Simulation summary

MnSi in Pm$\bar{3}$m, #221; RPA@PBEsol (remark: doubtful: it includes the strain energy of another functional's geometry); E$_{form}$ -0.23 eV per atom [experiment: MnSi (P213): formation enthalpy = -60.7 kJ/mol, or -0.315 eV/atom (298 K)]
CaCuZn$_2$Se$_4$ in I$\bar{4}$2m, #121; PET-OMat-S (machine-learned potential); bulk modulus 49 GPa
Sc$_3$As$_2$Se in C2/m, #12, C2/m order; hybrid DFT (HSE06); theoretical energy gap 0.00 eV
Sc$_4$PtNi$_2$Al in R$\bar{3}$m, #166; DFT (r2SCAN); near-Fermi-level density of states (DOS, window half-width ≈ 0.2 eV) 0.614 states/eV per atom; Voigt–Reuss–Hill shear modulus 41.03 GPa; E$_{Hill}$ 109.6 GPa; elastic constant C$_{11}$ 172.0 GPa; elastic constant C$_{12}$ 91.04 GPa; elastic constant C$_{13}$ 77.09 GPa
C$_8$H$_2$F$_4$Se$_4$ in C2/m, #12, at 4.5 GPa; r²SCAN+D4; electron effective mass m* 1.67 m₀
fergusonite LuNbO4 in C2/c, +2% uniaxial strain along [010], other dimensions held; DFT (PBEsol); directional harmonic mean hole mass ⟨1/m$_h$*⟩⁻¹ 1.731 m₀; strain energy 3.400 meV atom⁻¹; uniaxial stress (tension positive) 4.518 GPa
Mn$_3$Fe$_7$Pt$_2$Pd$_2$ in P4mm, #99; SevenNet-l3i5 (machine-learned potential) (remark: not the ground state); lowest q = 0 optical phonon frequency ν$_{opt}$ (minus sign if imaginary) 31.37 cm-1
CsGaSe2 in Immm, at 8 GPa; HSE06+BSE; reflectance (589 nm) 18.96 %; refractive index at a wavelength of 589 nm 2.543
CoNi$_2$Se$_4$ in C2/m, #12, -0.5% biaxial strain in the (010) plane; hybrid DFT (HSE06); near-Fermi-level density of states (DOS, window half-width ≈ 0.2 eV) 0.347 states/eV per atom
Ta2MoTe6 in C2/m; r²SCAN+rVV10; unit cell dimension a 17.70 Å; unit-cell parameter b 3.656 Å; lattice parameter c 8.148 Å; volumetric mass density 8.322 g cm⁻³; mean nearest-neighbour distance 2.723 Å; lattice parameter β (conventional cell) 112.2 degrees
Mo$_3$Co$_3$Cu in R3m, #160, at 8 GPa; DFT (r2SCAN); near-Fermi-level density of states (DOS, window half-width ≈ 0.2 eV) 0.752 states/eV per atom; spin polarization near the Fermi level -20.24 %; largest local spin magnetic moment μ$_{spin}$ 1.673 Bohr magnetons
VW3N5 in Cm; DFT (PBEsol); volume per atom 10.2 Å³ per atom
VPt$_7$Ge$_2$ in I4/mmm, #139; MACE-MPA-0 (machine-learned potential); Voigt–Reuss–Hill shear modulus 63.75 GPa; E$_{Hill}$ 172.4 GPa; elastic constant C$_{11}$ 281.6 GPa; elastic constant C$_{12}$ 188.7 GPa; elastic constant C$_{13}$ 158.1 GPa; elastic constant C$_{33}$ 212.9 GPa
Li$_3$TaO$_4$ in Pmn2$_1$, #31, at 7.5 GPa; HSE06+BSE; binding energy E$_b$ of the lowest-energy direct exciton 1.025 eV; energy of the lowest optically active exciton 4.718 eV; n$_{BSE}$(589 nm) 1.964
Nb8Si in I4/mmm; DFT (r2SCAN) (remark: doubtful: the cell is unstable against strain in DFT); elastic constant C$_{11}$ 169.1 GPa; elastic constant C$_{12}$ 236.0 GPa; elastic constant C$_{13}$ 138.3 GPa; elastic constant C$_{33}$ 230.9 GPa; elastic constant C$_{44}$ 46.63 GPa
Ta$_2$Au in C2/m, #12, on the lattice of V2Au; hybrid DFT (HSE06); near-Fermi-level density of states (DOS, window half-width ≈ 0.2 eV) 0.542 states/eV per atom